Simulation summary

formula	symmetry	case	functional	remark	result
Sc2AgGeN4	P-6m2	In substituting for Sc, 1 in 8	LDA	doubtful	density of states N(E) averaged over approximately E_F ± 0.4 eV 0.223 states/eV per atom
In2AlAsSb2	P3m1, no. 156	silicon-for-indium substitution (next to 4 Sb), 25% Si	LDA+SOC	doubtful	density of states N(E) averaged over approximately E_F ± 0.4 eV 0.190 states/eV per atom
W2MoS9	Cmmm, no. 65	-	PBEsol	-	density of states N(E) averaged over approximately E_F ± 0.4 eV 0.568 states/eV per atom
TaWMo2Se8	P-6m2	-	LDA	-	density of states N(E) averaged over approximately E_F ± 0.4 eV 0.204 states/eV per atom
Fe8CoNi7	P2/m, no. 10	copper-for-nickel substitution (site 4 of 5), 7.14% Cu	r²SCAN	-	density of states N(E) averaged over approximately E_F ± 0.4 eV 0.620 states/eV per atom; spin polarization ratio near the Fermi energy -56.45 %; net magnetic moment of the simulation cell (spin only) 56.5 Bohr magnetons; largest local magnetic moment (spin contribution) 2.897 Bohr magnetons
platinum	Fm-3m, no. 225	-	r²SCAN	doubtful	density of states N(E) averaged over approximately E_F ± 0.4 eV 1.453 states/eV per atom
tantalum nitride	P-6m2, no. 187	hafnium-for-tantalum substitution, under -2.4% of biaxial strain in the (0001) plane, 25% Hf	r2SCAN+SOC	-	density of states N(E) averaged over approximately E_F ± 0.4 eV 0.322 states/eV per atom
Ti2CuAl	P4/mmm	Pb substituting for Al, 25% Pb	LDA	-	density of states N(E) averaged over approximately E_F ± 0.4 eV 1.000 states/eV per atom
TaNbMoSi6	P2, no. 3	-	r²SCAN	-	density of states N(E) averaged over approximately E_F ± 0.4 eV 0.294 states/eV per atom
Ti3TaNb2C6	P2/m, no. 10	-	LDA (VWN)	-	density of states N(E) averaged over approximately E_F ± 0.4 eV 0.305 states/eV per atom
PbGe3	P-4m2, no. 115	neutral germanium vacancy (next to 4 Ge), 32-atom cell	LDA	-	density of states N(E) averaged over approximately E_F ± 0.4 eV 0.294 states/eV per atom
AlInSb2	P4/mmm, no. 123	-	PBE	doubtful	density of states N(E) averaged over approximately E_F ± 0.4 eV 0.531 states/eV per atom
nichromite (nickel chromite)	-	neutral native oxygen interstitial, 28-atom cell	r²SCAN	doubtful: the cells may differ in a second way, such as a distortion that only some of them made, so their differences needn't come from the stated change	density of states N(E) averaged over approximately E_F ± 0.4 eV 0.293 states/eV per atom
Zr2CN	P4/mmm, no. 123	-	PBEsol	-	density of states N(E) averaged over approximately E_F ± 0.4 eV 0.255 states/eV per atom; ΔE_mix vs. Fm-3m ZrN and Fm-3m ZrC -44.63 meV atom⁻¹
NbW2C2N	P3m1, no. 156	sulfur-for-nitrogen substitution, 1 in 4	LDA	-	density of states N(E) averaged over approximately E_F ± 0.4 eV 0.177 states/eV per atom
Pt2PbO4	P-1	-	r²SCAN	doubtful	density of states N(E) averaged over approximately E_F ± 0.4 eV 0.284 states/eV per atom
PdZnAl4	R-3m, no. 166	neutral palladium vacancy, 24-atom cell	PBEsol	-	density of states N(E) averaged over approximately E_F ± 0.4 eV 0.333 states/eV per atom
InGaSe2	P4/mmm	Si substituting for Ga, 12.5% Si	PBEsol	-	density of states N(E) averaged over approximately E_F ± 0.4 eV 0.367 states/eV per atom
ZrTa5C6	P-3m1	neutral Ta vacancy (site 1 of 3), 36-atom cell	r²SCAN	-	density of states N(E) averaged over approximately E_F ± 0.4 eV 0.258 states/eV per atom
Hf3P2S3	P-62m, no. 189	-	r²SCAN	-	density of states N(E) averaged over approximately E_F ± 0.4 eV 0.139 states/eV per atom; maximum zone-centre vibrational frequency of the computational cell 402.3 cm-1
In3Al3N4As2	P3m1	-	revTPSS	-	density of states N(E) averaged over approximately E_F ± 0.4 eV 0.065 states/eV per atom
lanthanum disilicide	Fddd, no. 70	-	rSCAN	-	density of states N(E) averaged over approximately E_F ± 0.4 eV 0.491 states/eV per atom
Nb3Mo3C5N	P31m, no. 157	bismuth-for-niobium substitution, 16.7% Bi	r²SCAN	-	density of states N(E) averaged over approximately E_F ± 0.4 eV 0.451 states/eV per atom
GeC3Si12	Pm	-	PBE	-	density of states N(E) averaged over approximately E_F ± 0.4 eV 0.119 states/eV per atom
Co3PdSi4	R3, no. 146	aluminum-for-cobalt substitution, 1 in 12	PBEsol	-	density of states N(E) averaged over approximately E_F ± 0.4 eV 0.385 states/eV per atom
Hf3AsPS3	P-6	-	PBE	-	density of states N(E) averaged over approximately E_F ± 0.4 eV 0.182 states/eV per atom
Si3C	P-4m2	Al substituting for Si (next to 4 Si), 8.33% Al	r²SCAN	-	density of states N(E) averaged over approximately E_F ± 0.4 eV 0.163 states/eV per atom
cubic perovskite potassium bismuthate	-	-	PBE+D3(BJ)	-	density of states N(E) averaged over approximately E_F ± 0.4 eV 0.357 states/eV per atom; Voigt–Reuss–Hill shear modulus 66.48 GPa; VRH Young's modulus 157.8 GPa; elastic stiffness constant C11 224.7 GPa; elastic stiffness constant C12 13.44 GPa; elastic stiffness constant C44 48.32 GPa
Ni3PtSi4	Pm	-	r²SCAN	-	density of states N(E) averaged over approximately E_F ± 0.4 eV 0.275 states/eV per atom
delta-AuSn	P63/mmc	(11-20) surface, 4.3 Å film	PBE	-	density of states N(E) averaged over approximately E_F ± 0.4 eV 0.444 states/eV per atom
CoCuGaAs	Pmn21, no. 31	tin-for-gallium substitution, 1 in 8	PBEsol	-	density of states N(E) averaged over approximately E_F ± 0.4 eV 0.452 states/eV per atom
Cu	Fm-3m	-	rVV10	-	density of states N(E) averaged over approximately E_F ± 0.4 eV 0.283 states/eV per atom